LDA (VWN) run on CrNi4 (space group I4/m) finished: electronic DOS in a window of about ±0.4 eV centered on the Fermi energy = 1.347 states/eV per atom
r2SCAN run on FeCo2Ir6 (space group P-31m) (remark: not the ground state) finished: electronic DOS in a window of about ±0.4 eV centered on the Fermi energy = 0.950 states/eV per atom, spin polarisation near the Fermi level = -10.09 %, maximum zone-centre phonon frequency ω_max of the modelled cell = 280.6 cm-1, largest local spin magnetic moment μ_spin = 3.125 μB, formation energy referenced to the P-3m1 phases of FeIr2 and CoIr2 = -13.44 meV/atom
rVV10 run on HfTi4Se10 (space group P-3m1) finished: electronic DOS in a window of about ±0.4 eV centered on the Fermi energy = 0.383 states/eV per atom
HSEsol+SOC run on La4Ni2Zn2BC (space group I4/mmm) finished: electronic DOS in a window of about ±0.4 eV centered on the Fermi energy = 0.582 states/eV per atom
vdW-DF3-opt1 run on Y2ScRh3Ni3In3 (space group Imm2), +1% biaxial strain in the (010) plane finished: electronic DOS in a window of about ±0.4 eV centered on the Fermi energy = 0.672 states/eV per atom
optB86b-vdW run on WRu3Si2 (space group P4/mmm) finished: electronic DOS in a window of about ±0.4 eV centered on the Fermi energy = 0.437 states/eV per atom
r2SCAN+SOC run on Sr2Pd2Au2SiGe3 (space group C2) finished: electronic DOS in a window of about ±0.4 eV centered on the Fermi energy = 0.421 states/eV per atom, formation energy referenced to the I-4m2 phases of SrPdAuSi2 and SrPdAuGe2 = -3.771 meV/atom
HSE06 run on V6Mo3MnCr2 (space group Cmmm), +2.4% strain along the [010] axis, no transverse cell relaxation finished: electronic DOS in a window of about ±0.4 eV centered on the Fermi energy = 0.604 states/eV per atom